First-principles data

| compound | space group | case | method | remark | result |
|---|---|---|---|---|---|
| GaYTe3 | Cmc21 | - | rVV10 | - | shear modulus (Hill average) 11.81 GPa; Young's modulus (Hill average) 30.95 GPa; Poisson's ratio (Hill average) 0.310 |
| LiTaIrGa | F-43m | - | PBEsol | - | hole mass (harmonic mean over directions) 0.294 m_e; shear modulus (Hill average) 92.61 GPa; Young's modulus (Hill average) 239.9 GPa; elastic constant C11 262.4 GPa; elastic constant C12 161.4 GPa |
| Al2InYN4 | I-4 | biaxially strained by +1.5% in the (001) plane | PBEsol | without LO-TO splitting | highest zone-center phonon frequency 668 cm⁻¹ |
| ZnMgGe2As4 | Pc | - | rev-vdW-DF2 | - | mean electron effective mass 0.04 electron masses |
| MgCaS2 | P4/mmm | - | LDA | - | formation energy -1.90 eV per atom |
| IrLiK2Br6 | P-3m1 | - | r2SCAN | doubtful | hole mass (harmonic mean over directions) 2.127 m_e |
| ZrTe2 | R-3m | - | rVV10 | without LO-TO splitting | highest zone-center phonon frequency 208 cm⁻¹ |
| V2TiC | Cmcm | - | SevenNet-l3i5 (machine-learned potential) | doubtful: it relaxed to a cell whose proportions differ from the given one's by over 8% | formation energy -0.44 eV per atom |